| Crystal | Space group | Method | Result |
|---|---|---|---|
| PtPdAl2 | Fm-3m, cubic | EAM (force field) | c11 39.76 GPa; c12 105.3 GPa; c44 38.11 GPa |
| TiTaAu | P4/nmm, tetragonal | HSE06 | atomic volume 17 Å^3/atom |